Simulation summary

Formula & Space group & Functional & ion-clamped dielectric constant & min ω_opt(Γ) [1/cm] & Wavenumber of the highest vibrational mode at the Brillouin zone center with TO–LO splitting [1/cm] & lab value \\
\hline
WO3 & #14 & r²SCANh & 4.95 & 58 & 1095 & WO3 (phase not stated): electronic permittivity = 5 (298 K, evaporated film) \\